Computed values

B3LYP predicts that In3Ga3S3TeSe2 (P31m) (remark: doubtful: it includes the strain energy of another functional's geometry) has a formation energy referenced to the P3m1 phases of InGaSSe and InGaSTe of -3.514 meV atom⁻¹.